First-principles data

HSE06 gives the (001) face of tetragonal K₂HgSnSe₄ (I4̄2m) (film 10.4 angstroms in thickness) an electron affinity of 5.3 eV.